We ran r2SCAN on Ba₃Ge₆O₉N₄ [P3] and found that its band gap pressure coefficient is 56.5 meV/GPa, its computed slope of E_g versus the natural logarithm of volume is -4.15 eV, its computed change in the smallest direct energy gap per unit volumetric strain is -4.17 eV and its K is 73.5 GPa.
We ran r2SCAN on NaMnP [P4/nmm] and found that its band gap pressure coefficient is -43.3 meV/GPa, its computed slope of E_g versus the natural logarithm of volume is 1.96 eV, its computed change in the smallest direct energy gap per unit volumetric strain is 1.54 eV, its d ln M/d ln V is 0.38 and its K is 45.3 GPa.
We ran r2SCAN on AgBi4F13 [I-4] and found that its band gap pressure coefficient is -0.4 meV/GPa, its computed slope of E_g versus the natural logarithm of volume is 0.02 eV, its computed change in the smallest direct energy gap per unit volumetric strain is 0.19 eV and its K is 52.5 GPa.
We ran r2SCAN+rVV10 on Rb₃OI [P6₃/mmc] and found that its band gap pressure coefficient is 96.2 meV/GPa, its computed slope of E_g versus the natural logarithm of volume is -1.65 eV, its computed change in the smallest direct energy gap per unit volumetric strain is -1.65 eV and its K is 17.2 GPa.
We ran r2SCAN on Ca₂AgZnF₈ [P1̄] and found that its band gap pressure coefficient is 4.2 meV/GPa, its computed slope of E_g versus the natural logarithm of volume is -0.28 eV, its computed change in the smallest direct energy gap per unit volumetric strain is 2.45 eV, its d ln M/d ln V is 0.09 and its K is 66.1 GPa.
We ran r2SCAN+rVV10 on Ba₂Te₂S₅ [P1̄] and found that its band gap pressure coefficient is -99.7 meV/GPa, its computed slope of E_g versus the natural logarithm of volume is 2.34 eV, its computed change in the smallest direct energy gap per unit volumetric strain is 2.54 eV and its K is 23.5 GPa.
We ran r2SCAN+rVV10 on C₉H₁₆ClCuNO₈ [P1̄] and found that its band gap pressure coefficient is 3.0 meV/GPa, its computed slope of E_g versus the natural logarithm of volume is -0.06 eV, its computed change in the smallest direct energy gap per unit volumetric strain is -0.15 eV and its K is 20.2 GPa.
When NH₄CsF₂ [Pnma] is calculated with r2SCAN, the band gap pressure coefficient is 146 meV/GPa, the computed slope of E_g versus the natural logarithm of volume is -2.57 eV, the computed change in the smallest direct energy gap per unit volumetric strain is -2.41 eV and the K is 17.6 GPa.
When AgC4NH3I [P-1] is calculated with r2SCAN+rVV10, the band gap pressure coefficient is -85.8 meV/GPa, the computed slope of E_g versus the natural logarithm of volume is 1.18 eV, the computed change in the smallest direct energy gap per unit volumetric strain is -0.31 eV and the K is 13.8 GPa.
When Sr₂Co(PO₄)₂ [P2₁/c] is calculated with r2SCAN+U, the band gap pressure coefficient is -5.7 meV/GPa, the computed slope of E_g versus the natural logarithm of volume is 0.41 eV, the computed change in the smallest direct energy gap per unit volumetric strain is 0.19 eV, the d ln M/d ln V is 0.00 and the K is 72.7 GPa.
We ran r2SCAN+rVV10 on C₄H₁₂AgNSe₅ [Cc] and found that its band gap pressure coefficient is -32.3 meV/GPa, its computed slope of E_g versus the natural logarithm of volume is 0.39 eV, its computed change in the smallest direct energy gap per unit volumetric strain is 0.32 eV and its K is 12.1 GPa.
When FePO₄·H₂O [C2/c] is calculated with r2SCAN+U, the band gap pressure coefficient is 15.3 meV/GPa, the computed slope of E_g versus the natural logarithm of volume is -1.03 eV, the computed change in the smallest direct energy gap per unit volumetric strain is -1.03 eV, the d ln M/d ln V is 0.04 and the K is 67.3 GPa.
When C3H9In [R-3] is calculated with r2SCAN+rVV10, the band gap pressure coefficient is -16.1 meV/GPa, the computed slope of E_g versus the natural logarithm of volume is 0.15 eV, the computed change in the smallest direct energy gap per unit volumetric strain is -0.05 eV and the K is 9.2 GPa.
We ran r2SCAN on Ag₃AuS₂ [R32] and found that its band gap pressure coefficient is -25.0 meV/GPa, its computed slope of E_g versus the natural logarithm of volume is 1.17 eV, its computed change in the smallest direct energy gap per unit volumetric strain is -1.01 eV and its K is 46.6 GPa.
When BaSn₃S₆ [P2₁/m] is calculated with r2SCAN+rVV10, the band gap pressure coefficient is -0.5 meV/GPa, the computed slope of E_g versus the natural logarithm of volume is 0.02 eV and the K is 50.5 GPa.
When NaBa₄B₁₀O₁₈ClF₂ [P2₁/c] is calculated with r2SCAN, the band gap pressure coefficient is 53.4 meV/GPa, the computed slope of E_g versus the natural logarithm of volume is -4.15 eV, the computed change in the smallest direct energy gap per unit volumetric strain is -4.15 eV and the K is 77.7 GPa.
We ran r2SCAN+rVV10 on sodium hexabromoplatinate(IV) (Na₂PtBr₆) [R3̄] and found that its band gap pressure coefficient is -71.0 meV/GPa, its computed slope of E_g versus the natural logarithm of volume is 1.19 eV, its computed change in the smallest direct energy gap per unit volumetric strain is 1.19 eV and its K is 16.8 GPa.
When K₃SbSe₃ [P2₁3] is calculated with r2SCAN+rVV10, the band gap pressure coefficient is -4.6 meV/GPa, the computed slope of E_g versus the natural logarithm of volume is 0.08 eV, the computed change in the smallest direct energy gap per unit volumetric strain is 0.28 eV and the K is 16.8 GPa.
When MgZnSi₂P₄ [I4̄] is calculated with r2SCAN, the band gap pressure coefficient is -28.2 meV/GPa, the computed slope of E_g versus the natural logarithm of volume is 2.42 eV, the computed change in the smallest direct energy gap per unit volumetric strain is 2.42 eV and the K is 85.9 GPa.
We ran r2SCAN+rVV10 on Sb₂Se₂S [R3m] and found that its band gap pressure coefficient is -114 meV/GPa, its computed slope of E_g versus the natural logarithm of volume is 3.66 eV, its computed change in the smallest direct energy gap per unit volumetric strain is 3.66 eV and its K is 32.2 GPa.
We ran r2SCAN+rVV10 on Sr₅Te₄Se [I4/mmm] and found that its band gap pressure coefficient is -67.9 meV/GPa, its computed slope of E_g versus the natural logarithm of volume is 2.57 eV, its computed change in the smallest direct energy gap per unit volumetric strain is 2.48 eV and its K is 37.9 GPa.
We ran r2SCAN on vanadium dioxyfluoride (VO₂F) [P1] and found that its band gap pressure coefficient is 52.8 meV/GPa, its computed slope of E_g versus the natural logarithm of volume is -1.13 eV, its computed change in the smallest direct energy gap per unit volumetric strain is -1.39 eV and its K is 21.5 GPa.
We ran r2SCAN+rVV10 on Ca₄As₂Se [Fd3̄m] and found that its band gap pressure coefficient is -18.5 meV/GPa, its computed slope of E_g versus the natural logarithm of volume is 0.71 eV, its computed change in the smallest direct energy gap per unit volumetric strain is 0.71 eV and its K is 38.5 GPa.
We ran r2SCAN on Sr₂BiGaO₆ [P2₁/c] and found that its band gap pressure coefficient is 39.3 meV/GPa, its computed slope of E_g versus the natural logarithm of volume is -5.71 eV, its computed change in the smallest direct energy gap per unit volumetric strain is -5.61 eV and its K is 145 GPa.
When La2SiO4Te [Pbcm] is calculated with r2SCAN, the band gap pressure coefficient is 18.8 meV/GPa, the computed slope of E_g versus the natural logarithm of volume is -2.02 eV, the computed change in the smallest direct energy gap per unit volumetric strain is -2.47 eV and the K is 108 GPa.
When glycine silver nitrate (C₂H₅AgN₂O₅) [P2₁/c] is calculated with r2SCAN+rVV10, the band gap pressure coefficient is -50.6 meV/GPa, the computed slope of E_g versus the natural logarithm of volume is 1.54 eV, the computed change in the smallest direct energy gap per unit volumetric strain is 2.30 eV and the K is 30.5 GPa.
When C8H9F8N4NiSb [P4/nmm] is calculated with r2SCAN+rVV10, the band gap pressure coefficient is -125 meV/GPa, the computed slope of E_g versus the natural logarithm of volume is 5.37 eV, the computed change in the smallest direct energy gap per unit volumetric strain is 5.50 eV, the d ln M/d ln V is -0.22 and the K is 42.8 GPa.
We ran r2SCAN on Sr₃ZnIrO₆ [C2/c] and found that its band gap pressure coefficient is -8.9 meV/GPa, its computed slope of E_g versus the natural logarithm of volume is 1.05 eV, its computed change in the smallest direct energy gap per unit volumetric strain is 0.82 eV, its d ln M/d ln V is 0.08 and its K is 118 GPa.
We ran r2SCAN on K2LiAlH6 [R-3m] and found that its band gap pressure coefficient is 115 meV/GPa, its computed slope of E_g versus the natural logarithm of volume is -3.26 eV, its computed change in the smallest direct energy gap per unit volumetric strain is -3.71 eV and its K is 28.4 GPa.
When tungsten dinitride (WN₂) [P6₄22] is calculated with r2SCAN, the band gap pressure coefficient is 28.1 meV/GPa, the computed slope of E_g versus the natural logarithm of volume is -3.13 eV, the computed change in the smallest direct energy gap per unit volumetric strain is -6.06 eV and the K is 112 GPa.
When Co3Sb4O6F6 [R3] is calculated with r2SCAN+U, the band gap pressure coefficient is 0.1 meV/GPa, the computed slope of E_g versus the natural logarithm of volume is -0.01 eV, the computed change in the smallest direct energy gap per unit volumetric strain is -0.01 eV, the d ln M/d ln V is 0.02 and the K is 70.8 GPa.
We ran r2SCAN+rVV10 on BaCdBiF [P4/nmm] and found that its band gap pressure coefficient is -14.2 meV/GPa, its computed slope of E_g versus the natural logarithm of volume is 0.58 eV, its computed change in the smallest direct energy gap per unit volumetric strain is 0.58 eV and its K is 40.9 GPa.